Calculated properties

- non-crystalline InGaZnO4 formed by cooling at 270 kelvin per picosecond, O atom (bonded to 1 In, 1 Ga and 1 Zn; to 2 In, 1 Ga and 1 Zn without the defect; 2.63 Å from the defect) at an O vacancy (charge +2; the missing O was bonded to 1 In, 1 Ga and 2 Zn; nearest metals In at 2.4 Å, Zn at 2.4 Å, Ga at 2.6 Å, Zn at 3.0 Å and Zn at 3.2 Å): DFT (r2SCAN) (remark: such values missed their lab check; a learned potential made the glass) quadrupole coupling C_Q of ¹⁷O 4.90 MHz, field-gradient asymmetry η 0.51